Simulation summary

[SevenNet-0+D3(BJ) (machine-learned potential)] Ba3SiS3O2 [Cmm2]: polycrystalline shear modulus in the Voigt-Reuss-Hill approximation = 13.31 GPa, isotropic Young's modulus in the Voigt–Reuss–Hill (VRH) scheme = 36.61 GPa, maximum zone-centre vibrational frequency of the computational cell = 909.7 1/cm, Poisson's ratio (Hill) = 0.375, polycrystalline longitudinal sound velocity = 4.010 km s⁻¹, isotropic aggregate VS = 1.792 km s⁻¹
[DFT-HSE06] InAl2GaP3As [Pm]: polycrystalline shear modulus in the Voigt-Reuss-Hill approximation = 45.15 GPa, isotropic Young's modulus in the Voigt–Reuss–Hill (VRH) scheme = 113.8 GPa, mixing energy relative to InGa3P3As and InAl3P3As in the Pm structure = -1.983 meV/atom, Poisson's ratio (Hill) = 0.260, empirically predicted hardness HV = 6.818 GPa, polycrystalline longitudinal sound velocity = 6.061 km s⁻¹
[DFT-r2SCAN] Pb6SeS5 [P-62m]: polycrystalline shear modulus in the Voigt-Reuss-Hill approximation = 26.09 GPa, isotropic Young's modulus in the Voigt–Reuss–Hill (VRH) scheme = 67.59 GPa, Poisson's ratio (Hill) = 0.295, polycrystalline longitudinal sound velocity = 3.469 km s⁻¹, isotropic aggregate VS = 1.869 km s⁻¹, ΘD (elastic) = 205.9 K
[DFT-r2SCAN] LaMn3Ge2 [P63/mmc] (remark: doubtful): polycrystalline shear modulus in the Voigt-Reuss-Hill approximation = 28.31 GPa, isotropic Young's modulus in the Voigt–Reuss–Hill (VRH) scheme = 74.22 GPa, elastic constant C11 = 112.5 GPa, elastic constant C12 = 74.26 GPa, elastic constant C13 = 25.05 GPa, elastic constant C33 = 120.4 GPa
[N12] BST50 (BaSrTi2O6) [R3m]: polycrystalline shear modulus in the Voigt-Reuss-Hill approximation = 55.26 GPa, isotropic Young's modulus in the Voigt–Reuss–Hill (VRH) scheme = 144.4 GPa, elastic constant C11 = 270.1 GPa, elastic constant C12 = 83.09 GPa, elastic constant C13 = 45.54 GPa, elastic constant C33 = 241.2 GPa
[PET-OMat-S (machine-learned potential)] Pd3Ag2Sn [Cmmm]: polycrystalline shear modulus in the Voigt-Reuss-Hill approximation = 41.01 GPa, isotropic Young's modulus in the Voigt–Reuss–Hill (VRH) scheme = 110.5 GPa, Poisson's ratio (Hill) = 0.348, polycrystalline longitudinal sound velocity = 4.057 km s⁻¹, isotropic aggregate VS = 1.961 km s⁻¹, ΘD (elastic) = 255.4 K
[MACE-MPA-0 (machine-learned potential)] Ag5Cu3 [Pmm2]: polycrystalline shear modulus in the Voigt-Reuss-Hill approximation = 28.51 GPa, isotropic Young's modulus in the Voigt–Reuss–Hill (VRH) scheme = 77.61 GPa, Poisson's ratio (Hill) = 0.361, polycrystalline longitudinal sound velocity = 3.704 km s⁻¹, isotropic aggregate VS = 1.728 km s⁻¹, ΘD (elastic) = 230.5 K
[MACE-MPA-0 (machine-learned potential)] Fe2Co2Al [R-3m]: polycrystalline shear modulus in the Voigt-Reuss-Hill approximation = 100.0 GPa, isotropic Young's modulus in the Voigt–Reuss–Hill (VRH) scheme = 258.1 GPa, elastic constant C11 = 368.4 GPa, elastic constant C12 = 139.3 GPa, elastic constant C13 = 108.7 GPa, elastic constant C33 = 392.4 GPa
[EAM (force field)] Ta4Mo [R-3m]: polycrystalline shear modulus in the Voigt-Reuss-Hill approximation = 77.66 GPa, isotropic Young's modulus in the Voigt–Reuss–Hill (VRH) scheme = 206.6 GPa, elastic constant C11 = 314.7 GPa, elastic constant C12 = 153.7 GPa, elastic constant C13 = 140.0 GPa, elastic constant C33 = 330.7 GPa
[PET-OMat-S (machine-learned potential)] Cs2SrZn2S4 [C2/m]: polycrystalline shear modulus in the Voigt-Reuss-Hill approximation = 14.03 GPa, isotropic Young's modulus in the Voigt–Reuss–Hill (VRH) scheme = 35.26 GPa, Poisson's ratio (Hill) = 0.257, polycrystalline longitudinal sound velocity = 3.316 km s⁻¹, isotropic aggregate VS = 1.897 km s⁻¹, ΘD (elastic) = 204.3 K
[DFT-PBEsol] RaFAt [P4/nmm]: polycrystalline shear modulus in the Voigt-Reuss-Hill approximation = 14.31 GPa, isotropic Young's modulus in the Voigt–Reuss–Hill (VRH) scheme = 36.92 GPa, elastic constant C11 = 52.74 GPa, elastic constant C12 = 22.67 GPa, elastic constant C13 = 24.00 GPa
[PET-OMat-S (machine-learned potential)] Cs4Cu3NiAs4 [P1]: polycrystalline shear modulus in the Voigt-Reuss-Hill approximation = 11.10 GPa, isotropic Young's modulus in the Voigt–Reuss–Hill (VRH) scheme = 28.08 GPa, maximum zone-centre vibrational frequency of the computational cell = 293.4 1/cm, mixing energy relative to CsCuAs and CsNiAs in the C2/m structure = 3.926 meV/atom, Poisson's ratio (Hill) = 0.265, polycrystalline longitudinal sound velocity = 2.707 km s⁻¹